First-principles data

We ran r2SCAN on Y2TeO6 (space group P212121) and found that its averaged Y self-IFC is 223 N/m, its averaged Te self-IFC is 773 N/m and its averaged O self-IFC is 222 N/m.
When valence-band holes in AgCuTiTe3 (space group C2/m) is calculated with r2SCAN + SOC (remark: The undoped crystal's own electrons and holes change the coefficient by 10 μV/K or more up to 10¹⁹ per cm³ at 300 K, up to 10²⁰ at 600 K and up to 10²⁰ at 900 K, and the second set's often at heavier doping and lower temperature too. Those values hang on the gap, and on giving electrons and holes the same relaxation time. r2SCAN usually makes a gap too narrow. HSE06 gives these bands a gap of 0.46 eV), the thermopower S with 1e+18 carriers/cm³ at 300 K is 101 uV/K, the thermopower S with 1e+19 carriers/cm³ at 300 K is 210 uV/K, the thermopower S with 1e+20 carriers/cm³ at 300 K is 149 uV/K and the thermopower S with 1e+21 carriers/cm³ at 300 K is 39 uV/K.
We ran r2SCAN on BaLaGaO4 (space group P212121) and found that its electronic part of the relative permittivity (ε_el) is 4.04, its lattice contribution to the permittivity ε_latt is 17.4, its refr. index is 2.01, its Δn is 0.027, its normal-incidence reflectance below the band gap is 0.113 and its electronic polarizability volume is 12.9 Å³ per formula unit.
We ran r2SCAN + SOC on electrons in the conduction band of Ag2AsPSe4 (space group P1) and found that its thermopower S with 1e+18 carriers/cm³ at 300 K is -483 uV/K, its thermopower S with 1e+19 carriers/cm³ at 300 K is -298 uV/K, its thermopower S with 1e+20 carriers/cm³ at 300 K is -168 uV/K and its thermopower S with 1e+21 carriers/cm³ at 300 K is -69 uV/K.
As measured, La3CuSnS7 (P63) has a density of 4.922 g/cm³ (hexagonal, calculated from X-ray cell). We ran r2SCAN on La3CuSnS7 (space group P63) and found that its energy above the convex hull is 0.0 meV atom⁻¹, its cohesive energy is 5.09 eV/atom, its calculated density is 4.82 g/cm³ and its DFT+SOC formation energy is -1.791 eV/atom.
When Bi2Ge3Te6 (space group R3m) is calculated with r2SCAN+rVV10, the averaged Bi self-IFC is 72 N/m, the averaged Ge self-IFC is 68 N/m and the averaged Te self-IFC is 74 N/m.
When K2CoS2 (space group Ibam) (300 K) is calculated with r2SCAN+rVV10, the phononic part of the thermal conductivity is 1.9 W/(m·K), the isotopically pure κ_ph is 1.9 W/(m·K), the lattice thermal conductivity at a grain size of 100 nm is 1.5 W/(m·K), the thermal diffusivity of the lattice is 1.2 mm²/s, the constant-volume heat capacity is 1.55 MJ/(m³ K) and the heat-capacity-weighted anharmonic linewidth (% of frequency) is 2.8.
When Ag3NbTe2Se2 (space group Cmm2) (600 K) is calculated with r2SCAN+rVV10, the median heat-carrier MFP is 31 nm, the median v_g of heat-carrying phonons is 1.2 km s⁻¹ and the median lifetime of heat-carrying phonons is 20 ps.
When ZrAgSn2 (space group P4/nmm) is calculated with PBEsol + SOC, the plasma frequency ω_p is 3.9 eV, the root-mean-square Fermi velocity is 0.49 ×10⁶ m/s, the total density of states at E_F (spin up + spin down) is 0.50 per eV per atom, the electron–phonon coupling constant λ is 0.39, the λ_tr is 0.39 and the median phonon energy weighted by α_tr²F(ω)/ω is 16 meV.
We ran r2SCAN on Ba3CrO6 (space group Cmc21) and found that its phonon contribution to the Helmholtz free energy (T = 50 K) is 55 meV atom⁻¹, its phonon contribution to the Helmholtz free energy (T = 100 K) is 50 meV atom⁻¹, its phonon contribution to the Helmholtz free energy (T = 200 K) is 33 meV atom⁻¹, its phonon contribution to the Helmholtz free energy (T = 298 K) is 7 meV atom⁻¹, its phonon contribution to the Helmholtz free energy (T = 600 K) is -110 meV atom⁻¹ and its phonon contribution to the Helmholtz free energy (T = 1000 K) is -321 meV atom⁻¹.
When electrons in the conduction band of HfGe2O6 (space group C2/c) is calculated with r2SCAN + SOC, the thermopower S with 1e+18 carriers/cm³ at 300 K is -420 uV/K, the thermopower S with 1e+19 carriers/cm³ at 300 K is -228 uV/K, the thermopower S with 1e+20 carriers/cm³ at 300 K is -78 uV/K and the thermopower S with 1e+21 carriers/cm³ at 300 K is -27 uV/K.
When CuAlP2Se6 (space group R3) (300 K) is calculated with r2SCAN+rVV10, the phononic part of the thermal conductivity is 2.0 W/(m·K), the isotopically pure κ_ph is 2.0 W/(m·K), the lattice thermal conductivity at a grain size of 100 nm is 1.4 W/(m·K), the thermal diffusivity of the lattice is 1.2 mm²/s, the constant-volume heat capacity is 1.63 MJ/(m³ K) and the heat-capacity-weighted anharmonic linewidth (% of frequency) is 2.5.
We ran r2SCAN+rVV10 on CsYZnSe3 (space group Cmcm) (at 600 K) and found that its 50% thermal conductivity accumulation frequency at 100 nm grain size is 52 cm⁻¹ and its 90% thermal conductivity accumulation frequency at 100 nm grain size is 153 cm⁻¹.
We ran r2SCAN on Cu2Ga2TeS3 (space group C2) (at 600 K) and found that its 50% thermal conductivity accumulation frequency at 100 nm grain size is 45 cm⁻¹ and its 90% thermal conductivity accumulation frequency at 100 nm grain size is 90 cm⁻¹.
We ran HSE06 on InSnO2F (space group P4mm) and found that its electronic part of the relative permittivity (ε_el) is 4.27, its refr. index is 2.07, its Δn is 0.080, its normal-incidence reflectance below the band gap is 0.121 and its electronic polarizability volume is 9.46 Å³ per formula unit.
When Zn3BeS4 (space group R3m) is calculated with r2SCAN (remark: signs depend on the cell's orientation), the piezoelectric polarisation per unit strain, e15 is 0.02 C/m2, the piezoelectric polarisation per unit strain, e22 is 0.03 C/m2, the piezoelectric polarisation per unit strain, e31 is 0.06 C/m2 and the piezoelectric polarisation per unit strain, e33 is -0.10 C/m2.